[r²SCAN] a-GaZnO (Ga:Zn = 5:1), Ga atom (bonded to 5 O; 2.82 Å from the defect) at interstitial H (charge -1; as H on metal; nearest metals Ga at 1.5 Å, Ga at 2.5 Å, Ga at 2.8 Å, Ga at 2.9 Å and Ga at 2.9 Å) (remark: such values missed their lab check; a learned potential made the glass; usually not the lowest form at this charge; includes a lasting rearrangement of the glass): ⁷¹Ga quadrupolar coupling constant C_Q = 13.8 MHz, asymmetry parameter η of the electric field gradient tensor = 0.48
[r²SCAN with semicore states] Ga2O3 in the amorphous phase, Ga atom (bonded to 4 O at 1.81 to 1.92 Å) (the higher in coupling of 2 such), pristine structure from quench run 8 (remark: such values missed their lab check; a learned potential made the glass): ⁷¹Ga quadrupolar coupling constant C_Q = 33.8 MHz
[r²SCAN] non-crystalline In–Ga–Zn oxide with [In]:[Ga]:[Zn] = 1:4:1, Ga atom (bonded to 4 O; 3.76 Å from the defect) at an O vacancy (charge 0; the missing O was bonded to 2 Ga and 1 Zn; nearest metals Ga at 1.5 Å, Ga at 1.6 Å, Zn at 2.7 Å, Ga at 3.0 Å and Ga at 3.5 Å) (remark: such values missed their lab check; a learned potential made the glass): ⁷¹Ga quadrupolar coupling constant C_Q = 20.3 MHz, asymmetry parameter η of the electric field gradient tensor = 0.84
[HSE06 on r²SCAN geometries] a-GaZnO (Ga:Zn = 1:1), Ga atom (bonded to 4 O; to 5 O without the defect; 3.94 Å from the defect) at an O vacancy holding one H (charge +1; as H on metal; the missing O was bonded to 1 Ga and 3 Zn; nearest metals Zn at 2.0 Å, Zn at 2.0 Å, Ga at 2.1 Å, Zn at 2.1 Å and Ga at 3.2 Å) (remark: such values missed their lab check; a learned potential made the glass): ⁷¹Ga quadrupolar coupling constant C_Q = 33.5 MHz
[HSE06 on r²SCAN geometries] amorphous In-Ga oxide (In:Ga = 1:2), Ga atom (bonded to 5 O; 2.62 Å from the defect) at an O vacancy (charge +2; the missing O was bonded to 1 In and 2 Ga; nearest metals Ga at 2.1 Å, In at 2.1 Å, Ga at 2.2 Å, Ga at 2.6 Å and Ga at 3.4 Å) (remark: such values missed their lab check; a learned potential made the glass; the sign means little, as η is near 1): ⁷¹Ga quadrupolar coupling constant C_Q = -6.1 MHz
[r²SCAN with semicore states] a-InGaO (In:Ga = 1:5), Ga atom (bonded to 5 O at 1.88 to 2.13 Å), pristine structure from quench run 8 (remark: such values missed their lab check; a learned potential made the glass): ⁷¹Ga quadrupolar coupling constant C_Q = 14.8 MHz